First-principles data

Formula, Symmetry, Case, Method, Square root of the one-axis MSD of strontium atoms at 298 K calculated with the r²SCAN functional [Å]
SrCaPb, Pnma, element: Sr, "r2SCAN, harmonic", 0.126